Computed values

At the DFT (r2SCAN) level, NaSr₇Ir₄Nb₄O₂₄ (#146) shows a crystallographic density Dx of 7.18 g/cm^3, an E_compound − E_competing phases of 8 meV atom⁻¹, an E_coh of 5.94 eV per atom and a density of states at the Fermi level of 0.28 per eV per atom.

According to DFT (r2SCAN), InPaO₄ (#13) has a crystallographic density Dx of 8.83 g/cm^3, an E_compound − E_competing phases of 7 meV atom⁻¹ and an E_coh of 6.33 eV per atom.

According to r²SCAN+rVV10, RaZn₃O₄ (#13) has a crystallographic density Dx of 6.60 g/cm^3, an E_compound − E_competing phases of 67 meV atom⁻¹ and an E_coh of 4.14 eV per atom.

According to r²SCAN+rVV10, ordered In₀.₅Ga₀.₅S (#36) has a crystallographic density Dx of 4.31 g/cm^3, an E_compound − E_competing phases of 17 meV atom⁻¹ and an E_coh of 3.68 eV per atom.

According to DFT (r2SCAN), SrB₂Se₄ (#66) has a crystallographic density Dx of 4.42 g/cm^3, an E_compound − E_competing phases of 9 meV atom⁻¹ and an E_coh of 4.29 eV per atom.

According to DFT (r2SCAN), AcB₆ (#187) has a crystallographic density Dx of 5.51 g/cm^3, an E_compound − E_competing phases of 483 meV atom⁻¹, an E_coh of 5.93 eV per atom and a density of states at the Fermi level of 0.04 per eV per atom.

At the DFT (r2SCAN) level, FeV₃N₄ (#194) shows a crystallographic density Dx of 6.47 g/cm^3, an E_compound − E_competing phases of 47 meV atom⁻¹, an E_coh of 5.74 eV per atom and a density of states at the Fermi level of 0.24 per eV per atom.

At the r²SCAN+rVV10 level, NaMgAl₆Te₁₀ (#1) shows a crystallographic density Dx of 4.29 g/cm^3, an E_compound − E_competing phases of 31 meV atom⁻¹ and an E_coh of 3.43 eV per atom.

According to DFT (r2SCAN), La₄₇MgNi₁₅C (#8) has a crystallographic density Dx of 6.42 g/cm^3, an E_compound − E_competing phases of 20 meV atom⁻¹, an E_coh of 4.28 eV per atom and a density of states at the Fermi level of 1.02 per eV per atom.

At the DFT (r2SCAN) level, Mn₄Ni₉Hg₆ (#83) shows a crystallographic density Dx of 11.71 g/cm^3, an E_compound − E_competing phases of 165 meV atom⁻¹, an E_coh of 3.02 eV per atom and a density of states at the Fermi level of 0.39 per eV per atom.

At the DFT (r2SCAN) level, Co₂SiP (#11) shows a crystallographic density Dx of 6.47 g/cm^3, an E_compound − E_competing phases of 17 meV atom⁻¹, an E_coh of 4.88 eV per atom and a density of states at the Fermi level of 0.17 per eV per atom.

At the r²SCAN+U level, Na₂Ni₇O₁₄ (#2) shows a crystallographic density Dx of 4.21 g/cm^3 and an E_compound − E_competing phases of 50 meV atom⁻¹.

According to DFT (r2SCAN), Mo₃OS₅ (#36) has a crystallographic density Dx of 4.69 g/cm^3, an E_compound − E_competing phases of 46 meV atom⁻¹ and an E_coh of 4.95 eV per atom.

At the DFT (r2SCAN) level, Li₂Ni₂Ga₃ (#166) shows a crystallographic density Dx of 6.40 g/cm^3, an E_coh of 3.38 eV per atom and a density of states at the Fermi level of 0.293 per eV per atom.

At the r²SCAN+rVV10 level, Bi₂CrV₂WO₁₄ (#2) shows a crystallographic density Dx of 6.44 g/cm^3, an E_compound − E_competing phases of 61 meV atom⁻¹ and an E_coh of 5.40 eV per atom.

According to DFT (r2SCAN), AcPd₃ (#221) has a crystallographic density Dx of 11.51 g/cm^3, an E_coh of 4.71 eV per atom and a density of states at the Fermi level of 0.214 per eV per atom.

At the DFT (r2SCAN) level, PaFe4P12 (Im-3) shows a crystallographic density Dx of 5.88 g/cm^3, an E_compound − E_competing phases of -17 meV atom⁻¹ and an E_coh of 4.42 eV per atom.

At the r²SCAN+D4 level, MoBTe3 (P-3m1) shows a crystallographic density Dx of 6.79 g/cm^3 and an E_compound − E_competing phases of 107 meV atom⁻¹.

At the DFT (r2SCAN) level, MgTa₂N (#194) shows a crystallographic density Dx of 11.07 g/cm^3, an E_compound − E_competing phases of 292 meV atom⁻¹, an E_coh of 6.09 eV per atom and a density of states at the Fermi level of 0.54 per eV per atom.

According to DFT (r2SCAN), Yb₆Cu₂₃ (#225) has a crystallographic density Dx of 9.58 g/cm^3, an E_compound − E_competing phases of 33 meV atom⁻¹, an E_coh of 3.65 eV per atom and a density of states at the Fermi level of 0.56 per eV per atom.

According to r²SCAN+U, Mg₅Zn₂NiO₈ (#123) has a crystallographic density Dx of 4.85 g/cm^3 and an E_compound − E_competing phases of 25 meV atom⁻¹.

At the DFT (r2SCAN) level, NaLiSiB₃ (#186) shows a crystallographic density Dx of 1.80 g/cm^3, an E_compound − E_competing phases of 50 meV atom⁻¹ and an E_coh of 4.47 eV per atom.

According to r²SCAN+rVV10, Pt₂Sn₁₂Ta₅Se₂₂ (#1) (without spin polarization) has a crystallographic density Dx of 7.40 g/cm^3, an E_coh of 4.36 eV per atom and a density of states at the Fermi level of 0.251 per eV per atom.

When SrLaAlO4 (tetragonal, I4/mmm) is measured, the density is 5.93 g/cm³. According to DFT (r2SCAN), SrLaAlO₄ (strontium lanthanum aluminate) (#107) has a crystallographic density Dx of 5.94 g/cm^3, an E_compound − E_competing phases of 5 meV atom⁻¹ and an E_coh of 6.40 eV per atom.